Computed values

HSE run on monoclinic W2AlInS8 (No. 12), C2/m configuration, 100% heteroatomic pairs finished: theoretical band gap = 0.77 eV
GGA-PBEsol run on Co3RuNi4Si4 (P-1), -1% biaxial strain in the (100) plane finished: theoretical band gap = 0.00 eV